DFT results

triclinic C8H9Cl2NO4 in P-1 was studied in r²SCAN+rVV10, where its distance to the next valence band equals 0.00 eV.
Within r²SCAN+rVV10, orthorhombic Pb4TeSe3 in Cmmm is found to have a distance to the next valence band of 0.03 eV.